Computed values

| compound | space group | system | method | remark | change in the rigid work of separation per P atom (from the pure crystal's) [eV] | peak traction (in rigid separation, estimated at r2SCAN's peak opening) [GPa] | relative change in the peak traction (from the pure crystal's, estimated at r2SCAN's peak opening) [%] |
|---|---|---|---|---|---|---|---|
| Si | Fd-3m | cleavage through a sheet of P on Si sites in the (111) plane, 1.95 P per nm² or 1 per 4 primitive cells of the plane, neutral cell, cut between atomic planes 2.36 Å apart | r2SCAN+rVV10 on r2SCAN geometries | not checked against measurements | -1.51 | 19.9 | -12.3 |